Calculated properties

Crystal; Space group; System; Functional; Result
Sn₂Si₃C₂Ge₃ (1 0 0) surface; No. 119; 7.5 Å film; DFT (r2SCAN); calculated band gap 0.0 eV
Au₆CuSn₁₂ (101̄1) surface; No. 148; 7.7 Å film; SevenNet-l3i5 (machine-learned potential); surface energy 0.3 J/m²